* Sc3ZrO6 (scandium zirconium oxide) in No. 11: r2SCAN meta-GGA theoretical band-gap energy 0.0 eV